First-principles data

derived from a search for surface states (r²SCAN) gives LaTaON$_{2}$ (Fmmm, orthorhombic) (remark: may differ on a face or cut of like energy; the crystal distorts in a learned potential) a fraction of the bulk semilocal band gap retained at the surface of 100 %.

derived from a search for surface states (r²SCAN) predicts that strontium calcium germanide (SrCaGe) (Pnma, orthorhombic) has a fraction of the bulk semilocal band gap retained at the surface of 53 %.

derived from a search for surface states (r²SCAN) gives T2-MgAl$_{2}$C$_{2}$ (P$\bar{3}$m1, trigonal) a fraction of the bulk semilocal band gap retained at the surface of 97 %.

derived from a search for surface states (r²SCAN) predicts that ordered Ga$_{0.5}$Al$_{0.5}$N (Pna2$_{1}$, orthorhombic) has a fraction of the bulk semilocal band gap retained at the surface of 75 %.

derived from a search for surface states (r²SCAN) gives Cu$_{2}$MgSiSe$_{2}$S$_{2}$ (C2, monoclinic) a fraction of the bulk semilocal band gap retained at the surface of 100 %.

derived from a search for surface states (r²SCAN+rVV10) gives chalcopyrite ZnSiP$_{2}$ (remark: may differ on a face or cut of like energy) a fraction of the bulk semilocal band gap retained at the surface of 65 %.

derived from a search for surface states (r²SCAN) predicts that ordered Mg$_{0.25}$Zn$_{0.75}$O (Cm, monoclinic) has a fraction of the bulk semilocal band gap retained at the surface of 89 %.